At the rev-vdW-DF2//r²SCAN+rVV10 level, the reaction PhCOOH → C7H5O2* + H* (by O-H scission, opening one of the surface's Si-N bonds; PhCOOH = benzoic acid) on amorphous Si₃N₄ with surface densities of 4.3 NH₂ and 4.3 NH per nm² (simulation cell cross-section 1.16 nm²) (remark: r2SCAN+rVV10 missed its lab check on barriers; its edge-sharing tetrahedra may be unusually reactive; one patch of a glass that a learned potential made; the saddle covers only part of the step; the slab has a lower form) shows an activation barrier (from the adsorbed state) of 0.47 eV and a transition-state energy (relative to the separated reactants) of -0.62 eV.
At the r²SCAN+rVV10 level, the etch step (*Si)2(*SiH)SiH + NF2(g) → (*Si)2(*SiH)Si• + NHF2(g) (NF2• taking H) on H-terminated Si(100)-(2×1) (one H per dimer atom) (supercell cross-section 1.18 nm²) (remark: this method missed its lab check on barriers; semilocal DFT tends to lower or remove radicals' barriers) shows an activation barrier (from the adsorbed state) of 0.42 eV, a transition-state energy (relative to the separated reactants) of 0.27 eV, a reverse barrier (from the adsorbed products) of 0.27 eV and an overall barrier (largest rise from any state to a later one, desorption included) of 0.42 eV.
At the ωB97M-V//r²SCAN+rVV10 level, the reaction O-InMe2* + NH3 → O-InMe(NH2)* + CH4 (co-reactant's ligand exchange; following O-H* + InMe3 → O-InMe2* + CH4; the grafted In is bonded to one O and one OH of the surface) on α-cristobalite SiO₂(101) with single silanols (one OH per surface Si) at 4.9 per nm² (periodic surface cell, 1.63 nm²) (remark: r2SCAN+rVV10 missed its lab check on barriers) shows an activation barrier (from the adsorbed state) of 1.25 eV, a transition-state energy (relative to the separated reactants) of 0.43 eV and a reverse barrier (from the adsorbed products) of 1.14 eV.
According to ωB97M-V//r²SCAN+rVV10, the reaction (O)2Hf(NEtMe)2* + H2O → (O)2Hf(NEtMe)(OH)* + HNEtMe (co-reactant's ligand exchange; following O-H* + Hf(NEtMe)4 → O-Hf(NEtMe)3* + HNEtMe and then O-H* + O-Hf(NEtMe)3* → (O)2Hf(NEtMe)2* + HNEtMe; the grafted Hf is bonded to three O of the surface) on hydroxylated monoclinic-phase HfO₂ (1̄11), OH site density 2.3 per nm² terminal plus 2.3 per nm² bridging (periodic surface cell, 1.31 nm²) (remark: r2SCAN+rVV10 missed its lab check on barriers) has an activation barrier (from the adsorbed state) of 0.92 eV, a transition-state energy (relative to the separated reactants) of -0.39 eV, a reverse barrier (from the adsorbed products) of 0.85 eV and an overall barrier (largest rise from any state to a later one, desorption included) of 1.54 eV.
At the RPBE//r²SCAN+rVV10 level, the reaction Br* + H* → HBr (ligand's removal by adsorbed hydrogen; following HBr → Br* + H*) on bare W(110) (1.13 nm² cell) (remark: not checked against measurements; no saddle was found) shows an activation barrier of 2.28 eV.
At the RPBE//r²SCAN+rVV10 level, the reaction MoO2Cl2 → MoO2Cl* + Cl* on clean Cu(111) (simulation cell cross-section 0.88 nm²) (remark: r2SCAN+rVV10 missed its lab check on barriers) shows an activation barrier (from the adsorbed state) of 0.12 eV and a transition-state energy (relative to the separated reactants) of 0.60 eV.
At the r²SCAN+rVV10 level, the reaction Ru(tmm)(CO)3 → Ru(tmm)(CO)2* + CO (Ru(tmm)(CO)3 = tricarbonyl(trimethylenemethane)ruthenium) on amorphous Si2N2O with 1.7 NH2, 3.4 OH and 3.4 NH per nm² (1.18 nm² cell) (remark: this method missed its lab check on barriers; its edge-sharing tetrahedra may be unusually reactive; one patch of a glass that a learned potential made; the slab has a lower form) shows an activation barrier (from the adsorbed state) of 1.69 eV and a transition-state energy (relative to the separated reactants) of 0.96 eV.
At the r²SCAN+rVV10 level, the etch step SF6(g) → F (on 1 Zr) + F (on 2 Zr) + SF4 (on 1 Zr), where the SF4 is held only through its F, with no bond from its S to the surface (SF6 breaking its S-F bond) on pristine monoclinic ZrO₂(1̄11) (1.33 nm^2 surface supercell) (remark: not checked against measurements; its electronic state is in doubt; the path was followed in a higher electronic state) shows an activation barrier (from the adsorbed state) of 1.57 eV, a transition-state energy (relative to the separated reactants) of 1.13 eV, a reverse barrier of 1.43 eV and an overall barrier (largest rise from any state to a later one) of 1.57 eV.
At the rev-vdW-DF2//r²SCAN+rVV10 level, the etch step (*Ge)2(*SiH)GeF + HF(g) → (*Ge)2GeF2 + *SiH2 (HF breaking the Ge-Si dimer bond) on Si₀.₅Ge₀.₅(100)-(2×1) surface, each dimer atom capped by one H (1.22 nm^2 surface supercell) (remark: r2SCAN+rVV10 missed its lab check on barriers; one random arrangement of the alloy) shows an activation barrier (from the adsorbed state) of 1.41 eV, a transition-state energy (relative to the separated reactants) of 0.99 eV and a reverse barrier of 1.68 eV.
At the r²SCAN+rVV10 level, the reaction Hf(OtBu)4 → Hf(OtBu)3* + OtBu* (Hf(OtBu)4 = tetrakis(tert-butoxo)hafnium) on amorphous WO3 with 4.1 OH per nm² (a model of tungsten's native oxide) (1.46 nm² cell) (remark: this method missed its lab check on barriers; a higher saddle may lie on the way; one patch of a glass that a learned potential made) shows an activation barrier (from the adsorbed state) of 0.06 eV and a transition-state energy (relative to the separated reactants) of -1.40 eV.
At the r²SCAN+rVV10 level, the reaction [C2H5O]* + Mo(NtBu)2(NMe2)2 → NMe2* + [C2H5O]Mo(NtBu)2(NMe2) (Mo(NtBu)2(NMe2)2 = bis(tert-butylimido)bis(dimethylamido)molybdenum) at a full inhibitor layer of ethanol (bound by EtOH + OH* → C2H5O* + H2O; 5.4 per nm²), less one molecule per cell, on OH-terminated amorphous Al₂O₃ (7.2 OH nm⁻²) (simulation cell cross-section 1.11 nm²) (remark: not checked against measurements; crowded by its periodic images; from a constrained structure, not a true saddle; one patch of a glass that a learned potential made; the constraint may raise the top; the slab has a lower form) shows an activation barrier (from the adsorbed state) of 1.80 eV.
According to rev-vdW-DF2 on r²SCAN+rVV10 geometries, the reaction B-O + NH3 → B-NH2 + H-O of one molecule with one B-O bond in B-doped silica glass with B/Si = 4/15 (simulated as Si₃₀B₈O₇₂) (average of 3 typical bonds) (remark: barely checked against measurements; the glass is a bond-switching model; probably about 0.2 eV too low, to judge by coupled cluster on molecules; at some sites it includes the molecule's move from another atom, where it may react more easily) has an activation barrier (from the molecule's lowest state beside the bond) of 1.66 eV.